Simulation summary

[HISS] Mg₅Y [P4/mmm] (remark: doubtful): electronic density of states near the Fermi level (within about 0.2 eV) = 0.340 states/eV per atom
[r²SCAN+SOC] Ba4AuAg2 [C2/m], (010) surface, 12.0 Å film: electronic density of states near the Fermi level (within about 0.2 eV) = 0.806 states/eV per atom